formula  space group  functional  calculated band gap [eV]
nickel cyanamide  No. 63  DFT (PBEsol)  0.3